Simulation summary

orthorhombic Cs2Se2 (space group Pbam)
functional: r²SCAN+rVV10
formation energy: -1.2 eV per atom

monoclinic Cu2PbNaBr6 (space group C2/c)
functional: r²SCAN+U+rVV10
formation energy: -0.9 eV per atom

tetragonal NpK2S4 (space group I4/mmm)
functional: r²SCAN+rVV10
formation energy: -1.4 eV per atom

SrCa3Cu2O6 (space group Cm)
functional: r2SCAN meta-GGA
formation energy: -2.4 eV per atom

tetragonal BiInY (space group I4/mmm)
functional: r²SCAN+rVV10
formation energy: -0.6 eV per atom

cubic FeCuRb2Cl6 (space group Fm-3m)
functional: r²SCAN+U
formation energy: -1.5 eV per atom

triclinic VInNa2Cl6 (space group P1)
functional: r²SCAN+U+rVV10
formation energy: -1.6 eV per atom

monoclinic Al12AuMg16 (space group Cm)
functional: r2SCAN meta-GGA
formation energy: -0.1 eV per atom

cubic ZrURb2O6 (space group Fm-3m)
functional: r2SCAN meta-GGA
formation energy: -3.1 eV per atom

orthorhombic PdMgBa (space group Cmcm)
functional: r²SCAN+rVV10
formation energy: -0.4 eV per atom

orthorhombic Ga3Cu5 (space group Cmcm)
functional: r2SCAN meta-GGA
formation energy: -0.1 eV per atom

tetragonal In2RaTe4 (space group I422)
functional: r²SCAN+rVV10
formation energy: -0.9 eV per atom